DFT results

Within r2SCAN+rVV10, orthorhombic TiSnS3 (Pnma, no. 62) is found to have a V/N of 22.6 Å^3/atom. rhombohedral scandium borate (ScBO3) (R-3c, no. 167) was studied in PBE, where its V/N equals 7.8 Å^3/atom.